compound	symmetry	case	theory	remark	result
ligand exchange [Sn(C6H4O2)(OH)2(H2O)2] + C6H6O2 → [Sn(C6H4O2)2(H2O)2] + 2 H2O in water	-	ligand, in any protonation state: catecholate	r2SCAN-D4/SMD//B3LYP-D4 with 12 explicit outer waters	not checked against measurements, and ωB97M-V/SMD's mean absolute error on binding constants is 2.5 log units	log10 of the equilibrium constant at 25 °C 1.2
the reaction CNH* → CN* + H* on Pt(111)	-	-	RPBE//rev-vdW-DF2	-	activation barrier from the adsorbed reactant 1.33 eV
In-Ga-O in the amorphous phase (In:Ga at. ratio 1:1)	-	O atom (bonded to 1 In and 2 Ga; 2.54 Å from the defect) at an O vacancy (charge +2; the missing O was bonded to 3 In and 1 Ga; nearest metals In at 2.1 Å, Ga at 2.2 Å, In at 2.3 Å, In at 2.6 Å and Ga at 3.4 Å)	DFT-r2SCAN	such values missed their lab check; a learned potential made the glass	quadrupole coupling C_Q of ¹⁷O 5.65 MHz; field-gradient asymmetry η 0.12
the reaction CO* → C* + O* on Si-terminated tetragonal WSi2(112) precovered with 14.5 Si per nm²	-	1.24 nm² cell	harmonic transition-state theory on r2SCAN+rVV10//rev-vdW-DF2	the same calculation in rev-vdW-DF2 missed its lab check on clean surfaces' barriers; the surface itself rearranges; the layer rearranges into a lower form than its reference; an adsorbed state may be short-lived; the search may have missed a lower arrangement of the layer	log10 of the backward rate constant in s⁻¹ (300 °C, per site at unit coverages) -11.5
RuTi	Pm-3m	Y migration by the vacancy mechanism, starting from Y on Ru's site and a vacancy of Ru, whose lowest pair has Y moved to Ti's site	optB86b-vdW on r2SCAN geometries	not checked against measurements; a structure wasn't relaxed in its final electronic state; an upper bound; activation energies built on it missed their lab check	migration barrier (in all three dimensions) 4.33 eV; top of the highest hop in which the guest moves (above the lowest guest-vacancy pair) 1.76 eV
pristine Ir(111)	-	ordered monolayer of the thiol C11H24OS (R-SH → RS* + ½ H2, R = 11-hydroxyundecyl), coverage 3.93 molecules nm⁻², 1 per surface cell	r2SCAN+rVV10 on rev-vdW-DF2 geometries	this kind of calculation missed its lab check; such changes were mostly too negative	change in work function on coating -2.21 eV
In migration along the hcp Ru (11-22)[1-100] symmetric tilt GB	-	-	DFT-r2SCAN	this method missed its lab check	migration barrier of the pair of substitutional In and a vacancy on Ru sites (along [1-100]) 2.32 eV; migration barrier of the pair of substitutional In and a vacancy on Ru sites (along [11-2-3]) 1.89 eV
a bilayer of SnSSe (Se-Sn-S from the bottom) on PtSe2 with its upper layer shifted 5/6 of the cell's long diagonal from AbC CbA stacking	-	sites lettered from the bottom, anions in capitals, strained to a common lattice, AbC AcB is at 1/3	r2SCAN+rVV10	not checked against measurements	energy relative to AbC AcB stacking 42.08 meV per unit cell; interlayer spacing between the facing atomic planes 3.508 Å; electrostatic potential step (vacuum above minus below) -245.6 mV
acid hydrolysis of the Si–Ge bond in the SiGe cluster model Si(GeH3)2(OH)-GeH3 by aqueous H3O⁺	-	3 additional explicit waters, etchant concentration 1 mol/L, associative mechanism, alternative to the lowest-energy path located	LC-ωPBE-D3(BJ)/SMD//B3LYP-D4	this method missed its lab check; probably too high, as the hydronium must stay beside the bond; ωB97M-V's barriers for Ge and SiGe are far above those from measured etch rates	Gibbs energy barrier at 25 °C (largest rise from the reactants or any minimum reached first) 162.1 kJ/mol
an extra Mo atom in amorphous Sc2O3	-	charge +2, Fermi level at mid-gap, mean over cells' lowest sites	r2SCAN+rVV10 on r2SCAN geometries	not checked against measurements; a learned potential made the glass; charge or spin leaves the guest in some cells	solution energy (against bulk Mo) 0.84 eV; solution energy (against a free Mo atom) -5.15 eV
clean m-ZrO2(-111)	-	O atom (bonded to C; one of 3 alike) of intact adsorbed dicobalt hexacarbonyl tert-butylacetylene, coverage 0.75 × 10¹⁴ cm⁻²	r2SCAN on r2SCAN+rVV10 geometries	at best metastable, as a reacted form is lower	Bader charge of O (ground state) -1.21 e; range of the initial-state O 1s shifts over the like atoms (highest less lowest) 0.23 eV
interstitial H near the interface of Si2N2O on Si(001)	-	1.3 Å into the Si from interface 2, bonded to 2 Si at charge +1, bonded to 1 Si at charge -1	TASK	one site in one model; the same calculation in HSE06 missed its lab check	effective correlation energy U (charge 0) -0.54 eV
Mo(N(CH3)2)4* dissociation to Mo(CH3NCH2)(N(CH3)2)3* + H* on the Mo(110) slab with a pre-existing Zn adlayer of 14.3 atoms per nm²	-	lateral cell area: 1.75 nm²	r2SCAN+rVV10//rev-vdW-DF2	the same calculation in rev-vdW-DF2 missed its lab check on clean surfaces' barriers; the barrier may be too high, as the path starts above the reactants' lowest state; it binds differently on the clean surface	energy of the transition state less that on the clean surface, both relative to the gas 3.90 eV
diffusion of the pair of substitutional Ti and a vacancy on Al sites in bulk θ-CuAl2	-	-	RPBE	not checked against measurements	migration barrier 1.33 eV
amorphous SiOCN with 11% H (modelled as Si40O40N18C10H14)	-	reaction Si-C + CH3OH → Si-OCH3 + H-C of one molecule with one Si-C bond, at one 1.88 Å bond picked as typical, with the attacked Si bonded to 2 O, 1 N and 1 C, and the leaving C to 2 H and 2 Si at angles of 106°, 106° and 129° to the bond	transition-state theory on r2SCAN+rVV10	not checked against measurements; the glass is a bond-switching model; may be several orders of magnitude too high; no tunnelling or back reaction	log10 of the rate constant in s⁻¹ (once the molecule is beside the bond, 25 °C) -16.7; log10 of the rate per bond in s⁻¹ (in equilibrium with the gas at 1 bar, 25 °C) -26.9
hydroxyl-terminated wurtzite ZnO(0001) with bridging OH at a surface density of 5.6 nm⁻²	-	surface O atom (bonded to H and Zn; accepting an H bond from O; 0.6 Å above the adsorbate-free surface's top heavy atom) beside intact adsorbed SiMe3(NMe2), coverage 0.92 × 10¹⁴ cm⁻²	r2SCAN+rVV10	the slab has an unscreened polarization field; a bond of the surface opens	bond length O-H 0.96 Å; bond length O-Zn 1.93 Å; hydrogen-bond length from H to its acceptor (accepted from O) 2.02 Å
aqueous conversion of [Fe(C2H7NO)2(H2O)2]²⁺ (octahedral, quintet, ligand bound by 2 alcohol OH and 2 amine N, protonated at coordinated alcohol O ×2) to [Fe(C2H7NO)2(H2O)3]²⁺ (octahedral, quintet, ligand bound by 1 alcohol OH and 2 amine N, protonated at alcohol O and coordinated alcohol O)	-	balanced by liquid water; ligand, in any protonation state: ethanolamine	ωB97M-V/SMD//B3LYP-D4 with no outer waters	not checked against measurements	standard Gibbs energy change at 25 °C 19.0 kJ/mol
α-Al2O3	R-3c, #167	vacancy–calcium complex (V_O–Ca_Al), charge 0, spin 1/2, about C1 symmetry, nucleus: O with 4 Al at 1.91 to 1.97 Å, 4.22 Å from the atom with the most spin	PBEsol on HSE06 geometries	-	isotropic ¹⁷O hyperfine coupling a -27.5 MHz; axial ¹⁷O hyperfine coupling b (A∥ = a + 2b) -4.16 MHz; quadrupole coupling eQVzz/h of ¹⁷O 2.73 MHz; net spin on the atom (in its Voronoi cell) 0.034 electrons
solid Mo(C5H4CMe3)2H2	-	molecular crystal, space group P-1, Z = 2 in the primitive cell	r2SCAN-D4//rev-vdW-DF2	the same calculation in rev-vdW-DF2 missed its lab check on differences between like compounds; melting and decomposition are ignored; this method overstates metal-organics' vapor pressures, on average over tenfold	log10 of the vapor pressure in Pa (25 °C) -0.8; log10 of the vapor pressure in Pa (75 °C) 1.8; log10 of the vapor pressure in Pa (125 °C) 3.7; log10 of the vapor pressure in Pa (175 °C) 5.2; sublimation temperature at a vapor pressure of 1 Torr 356 K
beta-Ga2O3	C2/m	Ir on Ga's site, octahedral Ga site, neutral, 1e20 defects/cm³	r2SCAN + T-matrix and Boltzmann transport	this method missed its lab check	mean phonon-defect scattering rate from the force-constant change alone (1.5 THz) 0.48 ns⁻¹; mean phonon-defect scattering rate from the force-constant change alone (2 THz) 1.7 ns⁻¹; mean phonon-defect scattering rate from the force-constant change alone (3 THz) 6.9 ns⁻¹; mean phonon-defect scattering rate from the force-constant change alone (4 THz) 24 ns⁻¹; mean phonon-defect scattering rate from the force-constant change alone (6 THz) 46 ns⁻¹
the gas-phase reaction MoH2Cp2 + Si(NH2)(OSiH3)3 → MoH(NHSi(OSiH3)3)Cp2 + H2	-	second reactant: a molecular model of an amino group on oxide; surface modeled: silicon oxynitride	transition-state theory with Eckart tunneling on ωB97M-V//ωB97X-D3(BJ)	not checked against measurements	log10 of the reaction probability per collision (100 °C, high-pressure limit) -40.1; log10 of the reaction probability per collision (200 °C, high-pressure limit) -33.4; log10 of the reaction probability per collision (300 °C, high-pressure limit) -28.9; log10 of the reaction probability per collision (400 °C, high-pressure limit) -25.8
a-InGaZnO (In:Ga:Zn = 2:1:1)	-	O atom (bonded to 1 In, 1 Ga and 1 Zn; 2.91 Å from the defect) at an O vacancy with one H 3.1 Å away (charge -1; as H on metal; the missing O was bonded to 1 Ga and 2 Zn; the metals nearest to the vacant site are Zn at 1.6 Å, Ga at 1.6 Å, Zn at 2.2 Å, Zn at 2.6 Å and In at 3.3 Å)	HSE06 on r2SCAN geometries	such values missed their lab check; a learned potential made the glass; the structure isn't a minimum in HSE06; it may ionize in a larger cell; metals trap two of the electrons, and in HSE06 such forms are almost never as stable as charge +1	quadrupole coupling C_Q of ¹⁷O 4.52 MHz
extra Co atom in amorphous SiO2 with one OH group per six Si	-	net charge +1, mean of the cells	PBEsol on r2SCAN geometries	not checked against measurements; the glass is a bond-switching model	barrier to migrate 10 Å from its lowest site 0.86 eV
monoclinic HfO2	P21/c	Ti on Hf's site next to interstitial N, net spin 0 μB at charge +1 and 1 μB at charge 0, in a metastable form at charge +1	DFT-r2SCAN	one charge is never the lowest (negative U); such values missed their lab check	emission width at 0 K (electron capture at charge +1) 0.56 eV